First-principles data

layer of adsorbed NH₃ on aluminum-terminated RuAl (100), surface cell area 1.07 nm²
functional: optB88-vdW//rev-vdW-DF2
remark: not checked against measurements; the program warned about an electronic state
mean adsorption energy per adsorbate (negative if bound) (5.6 per nm²): -0.77 eV
mean adsorption energy per adsorbate (negative if bound) (7.4 per nm²): -0.65 eV

gaseous NbF2⁻, triplet, anion of: niobium difluoride
functional: PBE0-D3(BJ)//ωB97X-D3(BJ)
remark: the singlet is spin-contaminated, so the true gap is probably about twice this
electronic energy of the singlet relative to the triplet: 0.23 eV